Calculated properties

- Cu (Fm-3m, cubic), solute element Ru at the (111)-oriented free surface, unreconstructed (557) slab with close-packed, square-faceted steps and 12.4 Å terraces, Ru embedded in the outermost layer on central terrace Cu sites at 7.6 Å intervals parallel to the step: DFT-PBEsol (remark: converged only to about 0.04 eV) work-function shift Δφ with respect to the clean surface 0.08 eV
- Ru (P63/mmc, hexagonal), atomic Cl_ads on the (0001) face, unreconstructed vicinal (01-19) surface with alternating A and B steps, mean terrace width 10.5 Å, Cl in an fcc site at the close-packed B step (triangular microfacet), bound to 2 step-edge and 1 terrace Ru atoms, one Cl per 8.1 Å of step length: DFT-PBEsol (remark: converged only to about 0.04 eV) work-function shift Δφ with respect to the clean surface -0.02 eV